tetragonal ZnIn₂SnAs₄ (102) surface in I4̄2m
functional: r2SCAN+rVV10
ionization potential: 5.06 eV

orthorhombic Al₂VO₅ (011) surface in Cmcm
functional: r2SCAN+U+rVV10
ionization potential: 5.26 eV

Ba2AuScO4 in P4/mmm, (110) surface
functional: r²SCAN
ionization potential: 4.82 eV

orthorhombic Ba₅In₄Te₄S₇ (010) surface in Imm2
functional: r2SCAN+rVV10
ionization potential: 5.80 eV

monoclinic LaSc₃Se₆ (301̄) surface in P2₁/m
functional: r2SCAN+rVV10
ionization potential: 5.96 eV

orthorhombic Sr₃Pd₂O₅ (001) surface in Immm
functional: r²SCAN
ionization potential: 2.85 eV

orthorhombic Sr₂Bi₂S₅ (100) surface in Pnma
functional: r2SCAN+rVV10
ionization potential: 5.66 eV

triclinic Li₂W₂O₇ (001) surface in P1̄
functional: r²SCAN
ionization potential: 8.54 eV